First-principles data

compound, system, method, remark, "In 3d chemical shift in binding energy, referenced to the average of all In sites in the defect-free film [eV]"
amorphous InGaZnO4, "In atom (with a share of the trapped electrons; neighbours O at 2.11, 2.18, 2.18 and 2.46 Å; nearest metal In at 2.84 Å; 4.25 Å from the defect) at interstitial H (charge -1; as a hydroxyl; nearest metals Zn at 2.4 Å, Zn at 2.5 Å, In at 2.6 Å, Zn at 3.0 Å and Ga at 3.4 Å)", r2SCAN ΔSCF, "not checked against measurements; a learned potential made the glass; metals trap two of the electrons, and in HSE06 such forms are almost never as stable as charge +1; without the cell's charged background, about 0.2 eV higher per unit of positive charge", -0.44